Simulation summary

Cd4SSe2Te (space group P4/mmm) by GGA-PBEsol => C33 117.5 GPa, C44 24.94 GPa, Poisson's ratio (Voigt–Reuss–Hill average) 0.307, isotropic aggregate VP 3.943 km/s, polycrystalline transverse sound velocity 2.081 km/s, elastic-constant Debye temperature TD 243.5 K
MoN2Nb3 (space group P3m1) by GGA-PBEsol => C33 430.8 GPa, C44 105.4 GPa, Poisson's ratio (Voigt–Reuss–Hill average) 0.298, isotropic aggregate VP 7.013 km/s, polycrystalline transverse sound velocity 3.761 km/s, elastic-constant Debye temperature TD 530.4 K
Cd4SeTe3 (space group P3m1), on the lattice of Cd4STe3 by r²SCAN => C33 77.59 GPa, C44 11.15 GPa, Poisson's ratio (Voigt–Reuss–Hill average) 0.373, isotropic aggregate VP 3.369 km/s, polycrystalline transverse sound velocity 1.514 km/s, elastic-constant Debye temperature TD 158.9 K
TiNbS (space group P4/nmm) by GFN1-xTB (tight binding) (remark: doubtful: it relaxed to a cell whose proportions differ from the given one's by over 8%) => C33 245.8 GPa, C44 67.52 GPa, Poisson's ratio (Voigt–Reuss–Hill average) 0.240
cadmium dolomite (Mg0.5Cd0.5CO3) by GGA-PBEsol => C33 123.9 GPa, C44 42.24 GPa, Poisson's ratio (Voigt–Reuss–Hill average) 0.304, isotropic aggregate VP 6.518 km/s, polycrystalline transverse sound velocity 3.458 km/s, elastic-constant Debye temperature TD 528.8 K
RhTi2V3 (space group R-3m) by GGA-PBEsol => C33 303.9 GPa, C44 80.56 GPa, Poisson's ratio (Voigt–Reuss–Hill average) 0.333, isotropic aggregate VP 6.472 km/s, polycrystalline transverse sound velocity 3.237 km/s, elastic-constant Debye temperature TD 443.8 K
CdKN3O6 (space group R3) by r²SCAN => C33 46.21 GPa, C44 20.80 GPa, Poisson's ratio (Voigt–Reuss–Hill average) 0.339, isotropic aggregate VP 4.079 km/s, polycrystalline transverse sound velocity 2.015 km/s, elastic-constant Debye temperature TD 281.8 K
La2Rh3Hg (space group R-3m) by GGA-PBEsol => C33 219.1 GPa, C44 31.77 GPa, Poisson's ratio (Voigt–Reuss–Hill average) 0.358, isotropic aggregate VP 4.076 km/s, polycrystalline transverse sound velocity 1.915 km/s, elastic-constant Debye temperature TD 238.4 K
ZrCo2Sb (space group P63/mmc) by GGA-PBEsol => C33 256.5 GPa, C44 79.22 GPa, Poisson's ratio (Voigt–Reuss–Hill average) 0.304, isotropic aggregate VP 5.648 km/s, polycrystalline transverse sound velocity 2.997 km/s, elastic-constant Debye temperature TD 402.4 K
Ba2CoNPt (space group P4/mmm) by r²SCAN (remark: not the ground state; doubtful) => C33 250.0 GPa, C44 14.56 GPa, Poisson's ratio (Voigt–Reuss–Hill average) 0.318, isotropic aggregate VP 3.784 km/s, polycrystalline transverse sound velocity 1.956 km/s, elastic-constant Debye temperature TD 230.6 K
HfMo3N2 (space group P4mm) by r²SCAN => C33 502.1 GPa, C44 121.8 GPa, Poisson's ratio (Voigt–Reuss–Hill average) 0.277, isotropic aggregate VP 6.698 km/s, polycrystalline transverse sound velocity 3.722 km/s, elastic-constant Debye temperature TD 531.5 K
BaCd6Zn (space group P4/mmm) by GGA-PBEsol => C33 80.90 GPa, C44 12.41 GPa, Poisson's ratio (Voigt–Reuss–Hill average) 0.356, isotropic aggregate VP 3.013 km/s, polycrystalline transverse sound velocity 1.423 km/s, elastic-constant Debye temperature TD 163.8 K